Simulation summary

YZrSe$_3$ (P-1); r²SCAN; density of states within about 0.4 eV of the Fermi level: 0.464 states/eV per atom
Ge$_3$SeTe$_2$(11-20) slab (P3m1), 6.1 Å film; GGA-PBEsol; surface energy: 0.45 J/m2
MoRh$_3$Zn$_2$ (P4/mmm); PET-OMAD-S (machine-learned potential); elastic constant C44: 133.8 GPa; Poisson's ratio (Hill average): 0.314; longitudinal speed of sound in a polycrystal: 5.481 km/s; transverse speed of sound in a polycrystal: 2.852 km/s; elastic Debye temperature: 398.8 K
Hf2Ti3Ge4 (P21/c), (010) surface, 10.3 Å film; r²SCAN; calculated band gap: 0.00 eV
V$_8$Pt (I4/mmm); HSE; density of states within about 0.2 eV of the Fermi level: 0.733 states/eV per atom
Ti$_4$Co$_7$Ge$_6$ (Im-3m), gallium on the cobalt site (6-fold site), 1 in 14; GGA-PBEsol; substitution energy: 3.33 eV
Hf$_3$IrAu$_2$Al$_3$ (P31m), neutral iridium on the aluminum site, 27-atom cell, from the pure elements; GGA-PBEsol; formation energy: 0.97 eV
Sn$_2$Ge$_3$Te$_5$(010) slab (Cm), 4.3 Å film; r²SCAN; calculated smallest direct gap: 0.650 eV
MgYNi$_2$Si$_2$(10-10) slab (P-3m1), 10.5 Å film; r²SCAN+rVV10 (remark: doubtful: it includes the strain energy of another functional's geometry); surface energy: 2.28 J/m2
Ti$_2$VAu (P4$_2$/mmc); HSEsol; density of states within about 0.4 eV of the Fermi level: 0.673 states/eV per atom
MgLaSn (P31m), neutral Sn interstitial, 27-atom cell; optB88-vdW; density of states within about 0.4 eV of the Fermi level: 0.544 states/eV per atom
CoPt, (001) film, about 7 Å thick, with Rh for the outermost Pt; HSE (remark: doubtful); net magnetic moment: 1.58 μB/atom